DFT results

| crystal | system | functional | Ω_max(⁷¹Ga) [ppm] |
|---|---|---|---|
| spinel zinc gallate | element: Ga | an NMR calculation (GIPAW in PBEsol) | 69 |